First-principles data

lead phosphate (Pb3(PO4)2) (C2/c) was studied in HSE, where its theoretical band gap Eg equals 4.64 eV.
Within HSE, AuHf12Sn3O32 (P1) is found to have a theoretical band gap Eg of 1.99 eV.